Simulation summary

r2SCAN ΔSCF on r2SCAN+rVV10 geometries gives a surface Cu atom (bonded to 9 Cu, and to Cl of the adsorbate; level with the adsorbate-free surface's top heavy atom; one of 3 alike) beside the adsorbed product of the step TaCl5 → TaCl4* + Cl* on clean (111) surface of copper (adsorbate coverage of 1.14 per nm²) (remark: its lab check passed, but had no case like this; the product may have lower forms) a Cu 2p3/2 core-level binding energy (CLBE, Fermi-level reference, aligned to one measured peak) of 932.61 eV, a Cu 2p3/2 core-level shift with respect to the substrate line of -0.19 eV, a Cu 2p3/2 BE shift from the substrate line (initial-state part only) of -0.30 eV and a final-state (screening) contribution to the Cu 2p3/2 binding energy shift from the substrate line of 0.11 eV.